DFT results

Formula	System	Theory	Remark	Result
amorphous Ta2O5 with 4.7×10¹⁴ OH/cm²	reaction O-H* + TiCl4 → O-TiCl3* + HCl (first ligand exchange), A = 1.27 nm² per surface cell	transition-state theory on rev-vdW-DF2//r2SCAN+rVV10	r2SCAN+rVV10 missed its lab check on barriers; a lower path may exist; one patch of a glass that a learned potential made	log k (base 10, s⁻¹) referenced to the adsorbed state, T = 100 °C 6.7; log k (base 10, s⁻¹) referenced to the adsorbed state, T = 200 °C 8.1; log k (base 10, s⁻¹) referenced to the adsorbed state, T = 300 °C 9.0; log k (base 10, s⁻¹) referenced to the adsorbed state, T = 400 °C 9.6
amorphous InGaZnO_x (In/Ga/Zn molar ratio 2/1/1)	O atom (bonded to 2 In, 1 Ga and 1 Zn at 1.94 to 2.22 Å), non-defective cell, melt-quench realization 1	r2SCAN meta-GGA	such values missed their lab check; a learned potential made the glass; the sign means little, as η is near 1	C_Q (e²qQ/h) of ¹⁷O 2.18 MHz; EFG asymmetry parameter η 0.94
an isolated pair of neutral Rb and Ta atoms	lowest electronic state found, head-on collision, by centre-of-mass energy	scalar-relativistic CCSD(T)	not checked against measurements; lacks spin-orbit coupling, which matters here	classical turning point at 10 eV 1.783 angstrom; classical turning point at 30 eV 1.499 angstrom; classical turning point at 100 eV 1.192 angstrom
adlayer of TiCp on N/Ti-terminated TiN(100)	in-plane cell area 1.07 nm²	optB88-vdW//rev-vdW-DF2	not checked against measurements	adsorbate formation energy averaged over the layer, 0.9 nm⁻², with chemical potentials set by Ti(s), CH4(g) and H2(g) 5.07 eV; adsorbate formation energy averaged over the layer, 2.8 nm⁻², with chemical potentials set by Ti(s), CH4(g) and H2(g) 4.18 eV; adsorbate formation energy averaged over the layer, 3.7 nm⁻², with chemical potentials set by Ti(s), CH4(g) and H2(g) 4.15 eV; adsorbate formation energy averaged over the layer, 4.7 nm⁻², with chemical potentials set by Ti(s), CH4(g) and H2(g) 4.61 eV; adsorbate formation energy averaged over the layer, 5.6 nm⁻², with chemical potentials set by Ti(s), CH4(g) and H2(g) 5.03 eV
H interstitial in amorphous In-Zn-O (In:Zn = 2:1)	independent structural model 5 with 168 atoms	r2SCAN meta-GGA	a learned potential made the glass; not checked against measurements; the RPA puts such levels lower in energy; the trap may ionise in a larger cell	trap depth below EC of the (+1/-1) level, with the energetically preferred site taken for each charge -1.12 eV
aqueous reaction H3FO6Si4 (SMILES F[Si]12O[SiH]3O[SiH](O[SiH](O3)O1)O2) + H2O → H5FO7Si4 (SMILES O[SiH]1O[SiH]2O[SiH](O1)O[Si](O)(F)O2)	in pure water, 1 M undissociated molecules, continuum solvation only	ωB97M-V/SMD//B3LYP-D4	checked against only a few measurements	reaction free energy at 25 °C -59.5 kJ mol⁻¹; reaction electronic energy -81.6 kJ mol⁻¹
the 180° domain wall on (11-20) in R3c LiNb0.750Ta0.250O3	the Y wall, one random arrangement of 220 sites	r2SCAN on r2SCAN+rVV10 geometries	not checked against measurements	domain wall energy 149 mJ/m²; mean DW migration barrier, planar wall, per step 33 mJ/m²
CH3CH2CH2CH3 adsorbed on Al/Ir-terminated IrAl(110)	-	detailed balance with unit sticking on r2SCAN+rVV10//rev-vdW-DF2	the same calculation in rev-vdW-DF2 missed its lab check on binding energies	log₁₀ of the desorption rate coefficient in s⁻¹ at 200 °C 10.5; log₁₀ of the desorption rate coefficient in s⁻¹ at 300 °C 11.4; log₁₀ of the desorption rate coefficient in s⁻¹ at 400 °C 11.9
a free-standing (010) film of 4 cation layers cut from non-polar orthorhombic (Pbcn) HfO2	indexed on a 4.9 × 5.7 × 5.2 Å cell, bare	HSE06 on r2SCAN+rVV10 geometries	not checked against measurements; the k-mesh can miss a band edge	average bulk-based EA of the two surfaces 2.12 eV
the aqueous cleavage of the Si-F bond of Si(SiH3)3-F (a cluster model of silicon after a halogen's etch) by water	3 further explicit waters, in pure water, associative path	DLPNO-CCSD(T)/CBS//B3LYP-D4 plus ωB97M-V/SMD solvation	this method missed its lab check	Gibbs energy of activation at 25 °C taken as the largest increase from the reactants or any preceding minimum 96.7 kJ mol⁻¹; log10 of the reaction rate per bond in 1/s from the Eyring equation for pure water at 25 °C -4.1
low-density non-crystalline InGaZnO4 (mass density 5.53 g/cm³)	O atom (bonded to 1 In and 2 Ga; 3.17 Å from the defect) at interstitial H (charge +1; as a hydroxyl; nearest metals Zn at 2.5 Å, Zn at 2.5 Å, In at 2.8 Å, Zn at 3.4 Å and In at 3.5 Å)	r2SCAN meta-GGA	not checked against measurements; a learned potential made the glass; without the cell's charged background, about 0.2 eV higher per unit of positive charge; with the core hole its sign may differ	initial-state O 1s core-level shift (CLS) from the mean O binding energy in the defect-free film 0.61 eV; initial-state O 1s core-level binding energy shift relative to the same atom in the defect-free structure 0.05 eV
bulk PbTiO3 crystal with tetragonal P4mm symmetry	at -3% biaxial strain in its (001) plane	r2SCAN+rVV10	not checked against measurements	spontaneous polarization normal to (001) 117.7 μC/cm²